DFT results

crystal, symmetry, theory, remark, result
Y2Rh3IrGa4, P-4m2, r²SCAN, -, plasma frequency ωp 4.20 eV; root mean square (RMS) electron velocity on the Fermi surface 5.24 ×10⁵ m/s; interconnect figure of merit ρλ 15.2 ×10⁻¹⁶ Ω m²; minimum unscreened plasma frequency 3.37 eV; highest plasma frequency ωp in any direction 4.56 eV; figure of merit ρλ along the optimal transport axis 12.8 ×10⁻¹⁶ Ω m²
C14H18O12S2Zn, P-1, r2SCAN+rVV10, -, elastic stiffness constant C11 47.8 GPa; elastic stiffness constant C12 17.2 GPa; elastic stiffness constant C13 19.2 GPa; elastic stiffness constant C22 31.8 GPa; elastic stiffness constant C23 14.4 GPa; elastic stiffness constant C33 108 GPa
Zn7Ga3, P-1, r²SCAN, -, mean atoms-in-molecules (AIM) basin volume for Zn 15.1 Å³; mean atoms-in-molecules (AIM) basin volume for Ga 17.3 Å³
PdO2, P6_3mc, r2SCAN+rVV10, -, mean atoms-in-molecules (AIM) basin volume for Pd 11.3 Å³; mean atoms-in-molecules (AIM) basin volume for O 11.2 Å³
TaNi6Al, P4/mmm, r²SCAN, -, NN Ni–Al separation 2.50 Å; minimum Ni–Ni interatomic distance 2.50 Å; NN Ta–Ni separation 2.54 Å
ZrIrCu2, I4/mmm, r²SCAN, -, E_form -0.43 eV atom⁻¹
HfZn2Al5, C2/m, r²SCAN, -, CIE L* 85; CIE 1976 a* coordinate 0.00; b* value 0.00; colour coordinate C* (CIELAB) 1
CsPmCdTe3, Cmcm, r2SCAN+rVV10 shifted to the HSE06 gap, 4f levels left out, calculated absorption threshold measured from the band-gap energy 0.14 eV; direct absorption edge (α = 10 μm⁻¹) 2.77 eV; direct optical absorption coefficient α at λ = 589 nm 0.00 per μm; photovoltaic efficiency limit of a 0.5 μm film from direct optical transitions 15.4 %
C15H20Cl2NRh, P2_1/m, r2SCAN+rVV10, -, volume 9.4 Å^3/atom
Cs3CeAc3Te8, R-3m, r2SCAN+rVV10, -, number of 5p electrons per cesium atom in filled states 6.0; Cs 5p-band center vs. VBM (occupied states) -8.00 eV; number of 5d electrons per cerium atom in filled states 2.1; number of 4f electrons per cerium atom in filled states 1.1; Ce 4f-band center vs. VBM (occupied states) -0.35 eV; number of 6d electrons per actinium atom in filled states 1.8
PbH2F6, C2/c, r2SCAN+rVV10, -, NN H–F separation 0.97 Å; NN Pb–F separation 2.03 Å
Sc2Ti3Ge4, P2_1/c, r²SCAN, -, magnetisation μ0M 0.12 T; DOS spin polarization at EF 1 %
KInNbCl6, P-31c, r2SCAN+rVV10, -, magnetisation μ0M 0.043 T
Rb3K2TlBr6, C2/m, r2SCAN+rVV10, -, E_hull 10 meV/atom; E_coh 3.10 eV atom⁻¹; mass density 3.74 g/cc; heat of formation with spin-orbit effects included -1.785 eV atom⁻¹
B5H9, I4mm, r2SCAN+rVV10 shifted to the HSE06 gap, -, long-wavelength refractive index 1.65; electronic part of the relative permittivity (εel) 2.71; real part of the complex refractive index at 589 nm 1.67; optical birefringence (λ → ∞) 0.051; refractive-index anisotropy at 589 nm 0.055; Abbe number 46
BaSrMgNbO6, F-43m, r²SCAN, -, NN Nb–O separation 1.98 Å; NN Mg–O separation 2.07 Å; NN Ba–O separation 2.87 Å; NN Sr–O separation 2.87 Å
ScMgCu4Al2, P4/mmm, r²SCAN, -, plasma frequency ωp 4.85 eV; root mean square (RMS) electron velocity on the Fermi surface 6.61 ×10⁵ m/s; interconnect figure of merit ρλ 15.1 ×10⁻¹⁶ Ω m²; minimum unscreened plasma frequency 4.25 eV; highest plasma frequency ωp in any direction 5.13 eV; figure of merit ρλ along the optimal transport axis 13.7 ×10⁻¹⁶ Ω m²
V4SnC2P, P-6m2, r²SCAN, -, number of 3d electrons per vanadium atom in filled states 3.9; normalized first moment of the occupied V 3d projected density of states about EF -2.78 eV; number of 5s electrons per tin atom in filled states 1.4; normalized first moment of the occupied Sn 5s projected density of states about EF -7.99 eV; number of 5p electrons per tin atom in filled states 2.8; number of 2p electrons per carbon atom in filled states 3.3
Mg2CoSn2, C2/c, r²SCAN, -, Co 3d partial density of states at the Fermi level per eV per Co atom 1.08; Sn 5s partial density of states at the Fermi level per eV per Sn atom 0.036; Sn 5p partial density of states at the Fermi level per eV per Sn atom 0.50
La2Cu2In, Pbam, r²SCAN, -, E_form -0.37 eV atom⁻¹
Sr2Ag2Sn3, C2/m, r²SCAN, -, volume 27.4 Å^3/atom
SmZnSn, P63/mmc, r²SCAN, -, mean net atomic charge of Sm from Bader analysis 1.46 e; mean net atomic charge of Zn from Bader analysis -0.38 e; mean net atomic charge of Sn from Bader analysis -1.08 e
CaBePF, P4/nmm, r²SCAN, -, B0 80 GPa
Na5CeO4, C2/m, r2SCAN+U, -, CIE L* 44; CIE 1976 a* coordinate -6; b* value 19; colour coordinate C* (CIELAB) 20